Simulation summary

rhombohedral CuO$_{2}$Br (R-3m), (11-20) face, 9.4 Å film
functional: r2SCAN meta-GGA
electronic DOS in a window of about ±0.2 eV centered on the Fermi energy: 0.533 states/eV per atom
spin polarisation in the vicinity of the Fermi level: -13.03 %
maximum spin magnetic moment on a single atom: 0.669 μB